{"compound": "wurtzite ZnS alloyed with Mg at 33.3% of the cation sites", "system": "stress-free, Zn32Mg16S48 SQS supercell, one configuration", "method": "LDA", "remark": "not checked against measurements", "low-frequency dielectric constant for E ⊥ c, clamped cell": 7.88, "static k value along c at fixed strain": 8.37, "basal-plane high-frequency permittivity ε∞,11, 3 ∥ c": 5.39, "extraordinary component of the high-frequency dielectric tensor, E ∥ c": 5.50}
{"compound": "bare, distorted (100) surface of cubic TaN", "system": "surface Ta atom (bonded to 5 N, and to F of the adsorbate; 0.7 Å below the adsorbate-free surface's top heavy atom) beside intact adsorbed CHF3, adsorbed at an areal density of 0.65/nm²", "method": "PBEsol ΔSCF on r2SCAN+rVV10 geometries", "remark": "its lab check passed, but had no case like this; the thin slab distorts; the surface is metastable, as it has a lower form; the slab is probably too thin, so it may be 0.4 eV off", "Ta 4f7/2 binding energy shift relative to the substrate peak [eV]": -0.13}
{"compound": "Si3N4 on polar GaN surfaces", "system": "N atom (bonded to 1 N at 1.61 Å and 2 Si at 1.69 to 1.78 Å; 0.0 Å from the defect's centre; 3.6 Å into the amorphous Si3N4 from the interface at the Ga face (0001) of GaN) at an N dangling bond (backed by two Si) (charge +1; 3.6 Å into the amorphous Si3N4 from the interface at the Ga face (0001) of GaN) in a stack", "method": "r2SCAN ΔSCF on HSE06 geometries", "remark": "atoms' shifts narrowly missed their lab check; one small model of the interface", "ΔBE (N 1s, same atom, with defect minus without) [eV]": 1.12}
{"compound": "amorphous form of In2O3", "system": "O atom (bonded to 3 In; 3.30 Å from the defect) at an O vacancy (charge 0; the missing O was bonded to 4 In; nearest metals In at 1.9 Å, In at 2.0 Å, In at 2.4 Å, In at 2.5 Å and In at 3.6 Å)", "method": "LAK on r2SCAN geometries", "remark": "such values missed their lab check; a learned potential made the glass; it may ionize in a larger cell", "¹⁷O quadrupole coupling C_Q (eQV_zz/h) [MHz]": 5.37}
{"compound": "amorphous ternary oxide containing indium and zinc in a mole ratio of 1 to 1", "system": "O atom (bonded to 1 In and 2 Zn; 2.90 Å from the defect) at an O vacancy (charge +2; the missing O was bonded to 4 In; nearest metals In at 1.7 Å, In at 2.5 Å, In at 2.7 Å, In at 2.7 Å and Zn at 3.5 Å)", "method": "r2SCAN", "remark": "such values missed their lab check; a learned potential made the glass; the structure isn't a minimum in HSE06", "¹⁷O quadrupole coupling C_Q (eQV_zz/h) [MHz]": 4.79, "ηQ": 0.82}
{"compound": "amorphous TiSi2O6 network", "system": "reaction Ti-O + NH3 → Ti-NH2 + H-O of one molecule with one Ti-O bond, averaged over 3 representative bonds", "method": "PBE0-D3(BJ) on r2SCAN+rVV10 geometries", "remark": "barely checked against measurements; a learned potential made the glass; probably about 0.2 eV too low, to judge by coupled cluster on molecules; the search is unsure in glasses with a metal; at some sites the attacked bond doesn't fully break; at some sites a higher saddle may lie on the way", "transition-state energy relative to the gas-phase molecule and pristine glass [eV]": 1.02}
{"compound": "corundum (aluminum(III) oxide)", "system": "nearest-neighbor Zn_Al–N_O pair, energetically preferred configuration in each charge state", "method": "DD-r2SCAN", "remark": "the pair may not be bound; not checked against measurements", "ΔV_rel (q = -2, EF = EV) [Å3]": 10.0, "charge-state -2 relaxation volume, Fermi level pinned to the conduction band edge [Å3]": -6.1, "change in formation energy per unit tensile biaxial strain in the (001) plane for charge state -2 with the Fermi level at the valence band maximum [meV/%]": -462, "dE_f/dε for uniaxial stress ∥ [100] (ε > 0 in tension, q = -2, EF = E_VBM, min. over orientations) [meV/%]": -172, "max. dE_f/dε over orientations (uniaxial stress ∥ [100], tensile ε > 0, q = -2, EF = E_VBM) [meV/%]": -155}
{"compound": "gaseous AlMe2(NC4H8)", "system": "name: dimethyl(pyrrolidino)aluminium", "method": "binary-encounter-Bethe (BEB) theory on G0W0 levels//ωB97X-D3(BJ)", "remark": "not checked against measurements", "Maxwellian-averaged ionization rate coefficient at an electron temperature of 2 eV [m³/s]": 6.8e-16, "Maxwellian-averaged ionization rate coefficient at an electron temperature of 3 eV [m³/s]": 5.2e-15, "Maxwellian-averaged ionization rate coefficient at an electron temperature of 5 eV [m³/s]": 3.3e-14, "Maxwellian-averaged ionization rate coefficient at an electron temperature of 10 eV [m³/s]": 1.7e-13}
{"compound": "Ir(MeCp)(cod) adsorbed on Ir(111) precovered with 5.0 O per nm²", "system": "1.61 nm² cell, cod: 1,5-cyclooctadiene", "method": "RPBE//rev-vdW-DF2", "remark": "the same calculation in rev-vdW-DF2 missed its lab check on clean surfaces", "surface binding energy of the adsorbate, Eb (negative if bound) [eV]": 0.21, "weakening of adsorption relative to the clean surface (positive if weaker) [eV]": -0.24}
{"compound": "Ni(111) with 1.2 I/nm² on the terrace", "system": "etch step *NiI + *I → NiI2(g) (the Ni is an adatom, and takes I from the terrace), 0.83 nm² surface cell", "method": "RPBE//r2SCAN+rVV10", "remark": "not checked against measurements; the open-shell product is less sure", "ΔE_rxn including desorption of the products [eV]": 2.16, "product desorption energy [eV]": 2.43}
{"compound": "zinc-blende Ge0.5Si0.5", "system": "Mg_Si center, ordered structure, -2 charge state", "method": "HSE06 (partly with r2SCAN force constants) + T-matrix", "remark": "not checked against measurements; the change in the bonds probably reaches beyond the atoms calculated; the real, disordered material conducts heat much less well", "frequency of the lowest phonon-scattering resonance, sharp or broad, determined from scattering phase shifts [THz]": 2.3}
{"compound": "H3PO4-mediated splitting of the In–O bond in the In(OH)2(H2O)-OSi(OH)3 cluster model of indium silicate in aqueous media", "system": "microsolvated by 3 extra waters, 1 mol/L etchant, metal binds the entering ligand first", "method": "PBE0-D3(BJ)/SMD//B3LYP-D4", "remark": "this method missed its lab check; includes the metal's uptake of water; the metal may hold too few waters; forms with a further bridge, which can be much lower, were left out", "ΔG of the product complex vs. separated reactants (25 °C) [kJ mol⁻¹]": -69.2}
{"compound": "SiH3SiH2 on Ni-terminated δ-Ni2Si(100) (b < a < c setting) with 5.7 CO nm⁻² preadsorbed", "system": "surface cell area 1.05 nm²", "method": "optB88-vdW//rev-vdW-DF2", "remark": "the same calculation in rev-vdW-DF2 missed its lab check on clean surfaces; the layer rearranges into a higher form than its reference, and a lower one may exist", "E_f (vs. SiH4(g), H2(g)) [eV]": -1.40}
{"compound": "reaction AlH(Me-amd)* → Al(Me-amd)* + H* on Al/Cu-terminated θ-CuAl2(101)", "system": "Me-amd: N,N'-dimethylacetamidinate", "method": "harmonic transition-state theory on RPBE//rev-vdW-DF2", "log10(k1/s⁻¹), forward step, T = 200 °C": 11.1, "log10(k1/s⁻¹), forward step, T = 300 °C": 11.3, "log10(k1/s⁻¹), forward step, T = 400 °C": 11.5, "log10 of the backward rate constant in site⁻¹ s⁻¹ at 300 °C and unit coverages": 9.7}
{"compound": "4H-carborundum", "system": "nearest-neighbor Ga_Si–Cl_C pair, 4H polytype, charge +1, spin 1/2, on the hexagonal site of C and the hexagonal site of Si, about Cs symmetry, nucleus: C with 4 Si at 1.88 to 1.90 Å, 4.39 Å from the atom with the most spin", "method": "r2SCAN on HSE06 geometries", "Voronoi atomic spin population ρ [electrons]": 0.017}
{"compound": "gaseous V(SiH3)3", "system": "name: tris(silyl)vanadium", "method": "G0W0@ωB97X-D3(BJ)//ωB97X-D3(BJ)", "remark": "not checked against measurements", "ionisation energy of occupied level 1, counted from the highest, degenerate levels grouped [eV]": 7.1, "ionisation energy of occupied level 2, counted from the highest, degenerate levels grouped [eV]": 7.7, "ionisation energy of occupied level 3, counted from the highest, degenerate levels grouped [eV]": 7.9, "ionisation energy of occupied level 4, counted from the highest, degenerate levels grouped [eV]": 8.0, "ionisation energy of occupied level 5, counted from the highest, degenerate levels grouped [eV]": 8.1, "ionisation energy of occupied level 6, counted from the highest, degenerate levels grouped [eV]": 10.5}
{"compound": "gaseous HC3N", "system": "name: cyanoacetylene", "method": "binary-encounter-Bethe (BEB) theory on G0W0 levels//ωB97X-D3(BJ)", "remark": "not checked against measurements", "electron-impact total ionization cross section (TICS) at 100 eV [Å²]": 6.89, "electron-impact total ionization cross section (TICS) at 200 eV [Å²]": 5.60, "electron-impact total ionization cross section (TICS) at 500 eV [Å²]": 3.35, "electron-impact total ionization cross section (TICS) at 1000 eV [Å²]": 2.04}
{"compound": "N/Ru(10-10) with 2.2 N atoms nm⁻² adsorbed on the originally clean surface", "system": "reaction N(g) → N(surface), 0.92 nm² surface cell", "method": "rev-vdW-DF2//r2SCAN+rVV10", "remark": "r2SCAN+rVV10 missed its lab check; r2SCAN+rVV10's magnetism here may be an artefact", "mean energy change of the reaction on going from zero to this coverage [eV]": -5.93}
{"compound": "amorphous In-Ga-Zn oxide (In:Ga:Zn = 3:1:1)", "system": "In atom (bonded to 5 O; 3.59 Å from the defect) at an O vacancy holding one H (charge -1; as H on metal; the missing O was bonded to 2 In and 2 Zn; nearest metals Zn at 1.7 Å, In at 1.9 Å, Zn at 2.2 Å, In at 2.4 Å and Zn at 3.3 Å)", "method": "LAK on r2SCAN geometries", "remark": "such values missed their lab check, which had only other elements; a learned potential made the glass; it may ionize in a larger cell; metals trap two of the electrons, and in HSE06 such forms are almost never as stable as charge +1", "nuclear quadrupole interaction constant C_Q(¹¹⁵In) [MHz]": 138}
{"compound": "[Ni(HO2)(H2O)5]²⁺/[Ni(HO2)(H2O)5]⁺ couple in aqueous solution", "system": "ligand, in any protonation state: peroxide", "method": "ωB97M-V/C-PCM//B3LYP-D4 with no outer waters and a literature proton hydration energy", "remark": "the same calculation in ωB97M-V/SMD missed its lab check; a ligand is largely a radical, so the oxidation state is only formal", "E°_red (vs. SHE) [V]": 1.32}
{"compound": "MgO", "space_group": "Fm-3m", "system": "Ag on Mg's site, charge -1", "method": "HSE06 (partly with r2SCAN force constants) + T-matrix", "remark": "not checked against measurements; the defect's scattering is probably a little low; a charged defect's resonance can depend on the cell's size", "frequency of the lowest phonon-scattering resonance, sharp or broad, determined from scattering phase shifts [THz]": 3.3}
{"compound": "zinc-blende-type ZnO alloyed with Li and Sc at cation fractions of 4.17% and 4.17%, respectively", "system": "stress-free, Zn44Li2Sc2O48 SQS supercell, one configuration", "method": "LDA", "remark": "not checked against measurements", "E − Ewz [meV per formula unit]": 23.1}
{"compound": "amorphous ternary oxide containing gallium and zinc in a mole ratio of 2 to 1", "system": "Zn atom (bonded to 4 O; 3.99 Å from the defect) at interstitial H (charge +1; as a hydroxyl; nearest metals Ga at 2.3 Å, Zn at 2.4 Å, Ga at 2.5 Å, Ga at 2.5 Å and Zn at 2.6 Å)", "method": "HSE06 on r2SCAN geometries", "remark": "such values missed their lab check; a learned potential made the glass", "⁶⁷Zn C_Q [MHz]": -25.7}
{"compound": "clean GaAs(110) surface", "system": "etch step COF2(g) → COF (on 1 As) + F (on 1 Ga) (COF2 breaking its C-F bond), 1.35 nm² surface cell", "method": "rev-vdW-DF2//r2SCAN+rVV10", "remark": "not checked against measurements; the path starts from an adduct; the saddle covers only a later part of the step; the saddle covers only part of the step", "reverse barrier [eV]": 0.59}
{"compound": "aqueous cleavage of the Si-O bond of SiF-O at a corner of the prism Si6O9, on the edge between its two triangles, whose other corners bear H (a cluster model of SiO2) by water", "system": "in neat water with 3 additional explicit waters, associative route", "method": "ωB97M-V/C-PCM//B3LYP-D4", "remark": "this method missed its lab check", "largest free energy barrier at 25 °C measured from the reactants or any preceding minimum [kJ mol⁻¹]": 65.9, "common logarithm of the transition-state theory (TST) rate per bond per second in pure water at 25 °C": 1.3}
{"compound": "TiC/o-Hf0.5Zr0.5O2/TiC stack in short circuit ((001)-oriented Pca2_1 film, C-terminated (111) electrodes)", "system": "8 cation planes thick, ordered alloy, rock-salt TiC strained to fit the film, single domain, polarization counted from cubic fluorite", "method": "TASK on r2SCAN+rVV10 geometries", "remark": "the same calculation in r2SCAN+rVV10 missed its lab check; an electrode reconstructed; an interface reacted; includes any change in the interface's bonding", "change in electron Schottky barrier height on polarization reversal (P away from minus toward the electrode) [eV]": -0.50}
{"compound": "ferroelectric orthorhombic hafnium(IV) oxide", "system": "nearest-neighbor Y_Hf–Y_Hf pair, charge -1, spin 1/2, about C1 symmetry, nucleus: Hf with 7 O at 2.03 to 2.28 Å, 4.51 Å from the atom with the most spin", "method": "HSE06", "remark": "this charge is never the stable one; the electron may be partly the host's own; the isotropic part lacks core polarization", "smallest-magnitude principal value of the ¹⁷⁷Hf hyperfine tensor [MHz]": 0.28, "intermediate-magnitude principal value of the ¹⁷⁷Hf hyperfine tensor [MHz]": 0.45, "principal component of A(¹⁷⁷Hf) with the largest absolute value [MHz]": 6.91}
{"compound": "single adsorbed platinum atom on (110)-oriented copper strained 3% in biaxial tension", "method": "RPBE", "remark": "the same calculation in r2SCAN+rVV10 missed its lab check on metal adatoms; the adatom is metastable, as it's lower once it enters or rearranges the surface", "Eb of the adatom relative to the free atom (negative = bound) [eV]": -4.756}
{"compound": "clean Ti(0001)", "system": "surface Ti atom (bonded to 9 Ti, and to 2 O of the adsorbate; 0.2 Å above the adsorbate-free surface's top heavy atom; one of 2 alike) beside reacted RuO4 (split into ORu (on Ti) and 3 × O (on Ti)), adsorbed at an areal density of 0.84/nm²", "method": "PBEsol ΔSCF on r2SCAN+rVV10 geometries", "remark": "its lab check passed, but had no case like this; other products may be lower", "Ti 2p3/2 core-level binding energy (CLBE, Fermi-level reference, aligned to one measured peak) [eV]": 454.21, "Ti 2p3/2 binding energy shift relative to the substrate peak [eV]": 0.48}
{"compound": "amorphous GeS2", "system": "reaction S-S + H2O → S-OH + H-S of one molecule with one S-S bond, at one 2.02 Å bond picked as typical, with the attacked S bonded to 1 S and 1 Ge, and the leaving S to 1 S and 1 Ge at an angle of 105° to the bond, before the molecule comes", "method": "r2SCAN+rVV10", "remark": "a learned potential made the glass", "Bader atomic charge Q of the attacked sulfur centre [e]": -0.28, "Bader charge q(S) of the leaving atom [e]": -0.29}
{"compound": "Rh_Mo defect 4.6 Å below the Mo(100) surface", "method": "rev-vdW-DF2", "vertical offset of Rh above the highest atoms of the clean substrate [Å]": -4.63, "Rh offset from the lattice site [Å]": 0.03, "nearest-neighbor Rh–Mo distance [Å]": 2.75, "atoms-in-molecules (AIM) charge of rhodium [e]": -0.87, "maximum relaxation distance of any host atom [Å]": 0.07}
{"compound": "acid (H3O⁺) hydrolysis of the Ti–O bond of the Ti silicate cluster model Ti(OSiH3)2(OH)–OSiH3 in water", "system": "hydrolysis reaction, 3 additional explicit waters, etchant concentration 1 mol/L", "method": "ωB97M-V/SMD//B3LYP-D4", "remark": "this method missed its lab check; the metal has fewer neighbors than in many solids, so may react far more easily than its film; the metal may hold too few waters; ωB97M-V's barriers on metals are below measured ones; forms with a further bridge, which can be much lower, were left out", "largest free energy barrier at 25 °C measured from the reactants or any preceding minimum [kJ mol⁻¹]": 57.2, "log10 of the Eyring rate constant per bond (s⁻¹) at 25 °C and 1 M etchant": 2.8}